monoclinic CaLaCrVO$_{6}$ in Pc / r2SCAN+U / formation energy: -3.06 eV per atom
monoclinic Na$_{3}$InZrSiO$_{4}$(PO$_{4}$)$_{2}$ in Cc / DFT (r2SCAN) / formation energy: -2.65 eV per atom
monoclinic Sr$_{2}$Mg$_{3}$H$_{10}$ in C2/m / DFT (r2SCAN) / formation energy: -0.45 eV per atom
Ti2Mn4Al3 in P-3m1, no spin / DFT (r2SCAN) / formation energy: -0.11 eV per atom
orthorhombic Ba$_{2}$CaO$_{3}$ in Fddd / DFT (r2SCAN) / formation energy: -2.83 eV per atom
hexagonal FeAl$_{6}$Sn$_{2}$ in P$\bar{6}$2m / DFT (r2SCAN) / formation energy: 0.03 eV per atom
rhombohedral silicon phosphide in R3m / DFT (r2SCAN) / formation energy: -0.18 eV per atom; vs observed: SiP (Cmc21): formation enthalpy -62 kJ/mol (298 K, relative to white phosphorus)
Zr3RuO in Cmcm / DFT (r2SCAN) / formation energy: -1.43 eV per atom